Computed values

SevenNet-0 (machine-learned potential) run on La3CuSnS7 (P63, #173) finished: mean atomic volume = 23.7 A^3/atom
r2SCAN run on Pt2Si3 (P-3m1) finished: mean atomic volume = 16.1 A^3/atom
r2SCAN run on Ag2Al (Pmmn, #59), -1.5% biaxial strain in the (001) plane finished: mean atomic volume = 16.4 A^3/atom
SevenNet-0 (machine-learned potential) run on TaCu5Au4 (C2/m) finished: mean atomic volume = 15.1 A^3/atom